1. IGZO (InGaZnO4) (space group P2/m), Al–vacancy complex (AlZn–VIn), cation-ordered structure, In site coordinated by 6 O, average distance 2.19 Å, total magnetic moment 1 μB for q = +1 and 2 μB for q = 0, metastable configuration for q = +1: hybrid DFT (HSE06) (remark: the same atoms are lower as another defect; may be a broken-symmetry spin state; one charge is never the lowest (negative U); the spin is unsure; the carrier's state changes on the way, so the curve is extrapolated; the carrier changes its orbital on the way; from an extrapolated curve; such barriers missed their lab check, and real ones can be far lower) ΔEb for electron capture, q = +1 (classical, from potential energy curves along the configuration coordinate) 0.28 eV, Marcus-theory energy barrier to electron capture, initial charge +1 0.37 eV
2. bixbyite indium oxide (space group Ia-3), Os substitutional on In (OsIn), 6-fold O-coordinated In site, mean distance 2.18 Å, total magnetic moment 2 μB for q = +3 and 3 μB for q = +2, metastable configuration for q = +3: hybrid DFT (HSE06) (remark: the carrier changes its orbital on the way; the host also self-traps holes; such barriers missed their lab check, and real ones can be far lower) classical hole-capture energy barrier from the crossing of the configuration-coordinate curves, initial charge +2 0.08 eV, Marcus activation energy for hole capture by the defect in charge state +2 0.08 eV
3. β-Si3N4 (space group P63/m), Al on Si's site next to a vacancy of N, on the N site with 3 Si neighbours at a mean 1.73 Å, net spin 0 μB at charge +2 and 1 μB at charge +1: hybrid DFT (HSE06) (remark: one charge is never the lowest (negative U); from an extrapolated curve; such barriers missed their lab check, and real ones can be far lower) ΔEb for electron capture, q = +2 (classical, from potential energy curves along the configuration coordinate) 0.63 eV
4. monoclinic zirconia, C substitutional on O (CO), on O bonded to 4 Zr at 2.21 Å on average, magnetization 1 μB per cell at charge -1 and 0 μB per cell at charge -2: hybrid DFT (HSE06) (remark: one charge is never the lowest (negative U); such barriers missed their lab check, and real ones can be far lower) ΔEb for electron capture, q = -1 (classical, from potential energy curves along the configuration coordinate) 0.68 eV, Marcus-theory energy barrier to electron capture, initial charge -1 0.66 eV